Calculations on the (100) surface plane of monoclinic FePdNi4 (C2/m) (3.8 Å thin film) with HSE06 (remark: doubtful: it includes the strain energy of another functional's geometry) yield a surface energy per unit area of 1.81 J/m².